Calculated properties

r2SCAN predicts that an O vacancy decorated with H and F near the interface of amorphous SiO2 on amorphous InGaZnO4 (0.8 Å from interface 1 on the amorphous InGaZnO4 side) (remark: one site in one model; a lower structure may be missing; not checked against measurements) has a passivation energy E_pass with H2 and F2 molecules as atom reservoirs, negative for exothermic, at mid-gap EF of amorphous InGaZnO4 of -5.23 eV and a passivation reaction energy (negative if exothermic) from HF (Fermi level at mid-gap of amorphous InGaZnO4) of -2.41 eV.